Within HSE06@PBE, ordered Ca0.5Sr0.5HfO3 (P4/mmm) is found to have a computed Eg (direct) of 5.646 eV.
Within PBE, GeHfSi3V3 (Pm) is found to have a formation enthalpy of -0.39 eV per atom.
O9Sr3Ti2Zr (P4/mmm) (+1% biaxial strain parallel to (110)) was studied in PBEsol, where its me* equals 0.62 m_0.
Within SevenNet-l3i5 (machine-learned potential), ordered Zr0.25Ti0.75O2 (Cmmm) (shear strain of +1.5% between the [100] and [010] directions) is found to have a lowest q = 0 optical phonon frequency ν_opt (minus sign if imaginary) of -138.4 cm-1.